First-principles data

Compound & Space group & System & Method & Remark & Result \\
\hline
hafnium(IV) silicate (HfSiO4) & I41/amd & Si_Hf–Si_Hf complex, charge +3, spin 3/2, about C1 symmetry, nucleus: Si with 4 O at 1.60 to 1.71 Å, part of the defect, 7.06 Å from the atom with the most spin & PBEsol on HSE06 geometries & - & net spin on the atom (in its Voronoi cell) 0.000 electrons \\
4H-carborundum & - & C_Si–Cl_C complex, in its lowest form at each charge & HSE06 & its two charges lie on unlike sites or axes; not checked against measurements & transition level above the valence band top at a hydrostatic volume change of -1.5% (+2/+1) 1.944 eV; transition level above the valence band top at a hydrostatic volume change of +1.5% (+2/+1) 1.973 eV; transition level above the valence band top at -2% biaxial strain in the (001) plane (+2/+1) 1.840 eV; transition level above the valence band top at +2% biaxial strain in the (001) plane (+2/+1) 1.884 eV; transition level above the valence band top at -1% strain under uniaxial stress along [100] in the most favourable orientation (+2/+1) 1.882 eV; transition level above the valence band top at +1% strain under uniaxial stress along [100] in the most favourable orientation (+2/+1) 1.925 eV \\